DFT results

We ran RPBE on the Σ7 (321)[-111] symmetric tilt grain boundary in bcc Mo (pulled along its normal at 0 K with the lateral lattice held, 30-site bicrystal 2.7 Å across at its narrowest with boundaries 13 Å apart) (remark: not checked against measurements) and found that its change in the ideal tensile strength from the perfect crystal's (that being pulled the same way in its smallest cell) is -44.9 %.